Calculated properties

Within r2SCAN+U, Ca1 Cr1 F6 K1 in P3̄1c is found to have an E_form of -3.46 eV per atom.
YHIBr in R3m was studied in r2SCAN+rVV10, where its distance between the nearest yttrium and hydrogen atoms equals 2.25 angstrom, its distance between the nearest yttrium and bromine atoms equals 2.93 angstrom and its distance between the nearest hydrogen and iodine atoms equals 3.09 angstrom.
Within DFT (r2SCAN), Au1 Mg2 Y1 in F4̄3m is found to have an E_form of -0.47 eV per atom.
C₄H₆MnO₅ in Pna2₁ was studied in r2SCAN + SOC, where its magnetocrystalline anisotropy coefficient equals 0.010 MJ/m³ and its E_MCA equals 0.0099 meV per magnetic atom.
Co2 In1 Nb1 in Fm3̄m was studied in DFT (r2SCAN), where its distance between the nearest cobalt and indium atoms equals 2.66 angstrom and its distance between the nearest cobalt and niobium atoms equals 2.66 angstrom.
Ba2Sc2Mg15 in R-3m was studied in DFT (r2SCAN), where its avg. Bader vol. (Ba) equals 32.7 Å3, its avg. Bader vol. (Sc) equals 21.3 Å3 and its avg. Bader vol. (Mg) equals 25.2 Å3.
Within DFT (r2SCAN), B2 Be1 Ca1 O5 in P2₁/c is found to have a Vzz(Ca) of -4.32 ×10²¹ V/m², an asymmetry parameter η of the Ca EFG tensor of 0.31, an absolute value of the nuclear quadrupole coupling constant of calcium of 4.26 MHz, a highest-frequency Ca NQR line of 0.905 MHz, a Vzz(Be) of 0.184 ×10²¹ V/m² and an asymmetry parameter η of the Be EFG tensor of 0.77.
As2 Bi2 Pd7 Sb1 in I4/mmm was studied in DFT (r2SCAN), where its hyperbolic spectral bandwidth Δ(ħω) equals 0.16 eV and its mean ε2 over 800–2500 nm (interband only, no Drude term) equals 44.
Within DFT (r2SCAN), C1 Li1 N1 in Pnma is found to have a Pugh's ductility index (B/G) of 1.82, a longitudinal acoustic velocity of 3.63 km s⁻¹, a transverse wave speed cT of 2.04 km s⁻¹, a mean acoustic wave velocity of 2.27 km s⁻¹, a Debye temp. of 261 K and a κL,min of 0.64 W/(m K).
Zr4N in Pm-3m was studied in DFT (r2SCAN), where its ε2^inter(0.5 eV) equals 42, its ε2^inter(0.75 eV) equals 35, its ε2^inter(1 eV) equals 38, its ε2^inter(1.25 eV) equals 28, its ε2^inter(1.5 eV) equals 24 and its ε2^inter(2 eV) equals 21.
Within r2SCAN+U+rVV10, VBr2 in P-3m1 is found to have an incompressibility of 23 GPa. When VBr2 (P-3m1) is measured, the bulk modulus is 23.9 GPa.
Within r2SCAN shifted to the HSE06 gap + SOC, Cs3 Nb1 Po1 S3 in R3m is found to have an ordinary refractive index at 589 nm of 2.27 and a c-axis refractive index at 589 nm of 2.50.
Within DFT (r2SCAN), Sc4TiGa5 in P4/mmm is found to have a bulk resistivity times mean free path along the axis where the product is largest of 42.1 ×10⁻¹⁶ Ω m².
Within DFT (r2SCAN), Ag6 Ba2 Mg1 Zn1 in C2/m is found to have an absolute value of the nuclear quadrupole coupling constant of magnesium of 9.26 MHz, a highest-frequency Mg NQR line of 2.78 MHz, a Vzz(Zn) of -4.46 ×10²¹ V/m², an asymmetry parameter η of the Zn EFG tensor of 0.09, an absolute value of the nuclear quadrupole coupling constant of zinc of 13.2 MHz and a highest-frequency Zn NQR line of 3.94 MHz.
Within DFT (r2SCAN), Co1 Ga6 Y1 in P4/mmm is found to have an optical dielectric constant (real part, 633 nm) of 1.1 and an imaginary part of the dielectric function at 633 nm of 27.
AgBO2 in C2/c was studied in r2SCAN+rVV10, where its distance between the nearest boron and oxygen atoms equals 1.47 angstrom and its distance between the nearest silver and oxygen atoms equals 2.18 angstrom.
Fe2 O8 Pa1 V1 in I4̄m2 was studied in r2SCAN+U, where its distance between the nearest iron and oxygen atoms equals 1.83 angstrom, its distance between the nearest vanadium and oxygen atoms equals 1.88 angstrom and its distance between the nearest protactinium and oxygen atoms equals 2.08 angstrom.
C₉H₄Br₃N in P2₁/c was studied in r2SCAN+rVV10, where its energy separation between the two highest valence bands equals 0.00 eV.
Within DFT (r2SCAN), Ir1 Si2 V2 in P4/mbm is found to have an E_form of -0.63 eV per atom.
Within hybrid DFT (HSE06), LiYbF4 in I41/a is found to have a computed Eg (direct) of 6.70 eV.
Ba2 La1 Mo1 O6 in C2/m was studied in r2SCAN+U, where its density-of-states mass of conduction electrons equals 2.0 m0, its electron effective density of states (Nc) at room temperature equals 6.9e+19 cm^-3, its spacing of the two lowest conduction bands in the spin channel of the CBM equals 0.18 eV, its effective mass of holes equals 5.8 m0, its hole density-of-states effective mass equals 8.3 m0 and its effective density of states in the valence band at room temperature equals 6e+20 cm^-3.
Eu1 K1 O3 Pd1 in C2/m was studied in hybrid DFT (HSE06), where its computed band gap Eg equals 2.03 eV.
Within hybrid DFT (HSE06), Rb2LiCuCl6 in Fm-3m is found to have a maximum absolute local magnetic moment on Cu (atomic-sphere integration) of 0.86 μ_B and a maximum absolute local magnetic moment on Cl (atomic-sphere integration) of 0.14 μ_B.
NaLuCl4 in Pbcn was studied in r2SCAN+rVV10, where its incompressibility equals 23 GPa.